Calculated properties

thermal ALD of RuAl on Al-terminated RuAl(100) from Ru(acac)3, then AlH3(N(CH3)3), doses: 10 Pa for 2 s then 100 Pa for 10 s, with 5 s purges, acac: acetylacetonate by a mean-field microkinetic model on rev-vdW-DF2 (worse than guessing on published processes) (remark: this model missed its lab check; the model has no sink for the precursor's carbon, so any that stays limits growth; some by-products' volatility is assumed; saturation is unsure, as dense layers rebuild the surface; by-products leave only because the model's crowding weakens their binding; self-limited growth, off the film's composition, with solid Al2O3 favoured) => net Ru growth per cycle (100 °C) 0.85 atoms/nm²
thermal ALD of Ru on Ru(0001) from Ru(hfac)2(CO)2, then CH3CH2I, then H2, doses: 10 Pa for 2 s then 100 Pa for 10 s then 100 Pa for 10 s, with 5 s purges, hfac: hexafluoroacetylacetonate by a mean-field microkinetic model on r²SCAN+rVV10//rev-vdW-DF2 (worse than guessing on published processes) (remark: this model missed its lab check; the model has no sink for the precursor's carbon, so any that stays limits growth; no growth of Ru, with solid C favoured; that may be false, as this functional puts deposition too far uphill) => net Ru growth per cycle (100 °C) 0.015 atoms/nm²